Simulation summary

amorphous indium-zinc oxide (1:5 In:Zn), O atom (neighbours Zn at 1.89 Å (which has 4 O), Zn at 1.95 Å (4 O), Zn at 1.98 Å (4 O), Zn at 2.05 Å (4 O); 3.9 Å from the defect) at an O vacancy (charge +2; the missing O was bonded to 2 In and 2 Zn; nearest metals In at 2.2 Å, Zn at 2.2 Å, In at 2.4 Å, Zn at 2.5 Å and Zn at 3.2 Å) by LAK ΔSCF on r²SCAN geometries (remark: not checked against measurements; a learned potential made the glass; the structure isn't a minimum in HSE06; without the cell's charged background, about 0.2 eV higher per unit of positive charge) → O 1s core-level binding energy shift relative to the O average in the defect-free film 0.08 eV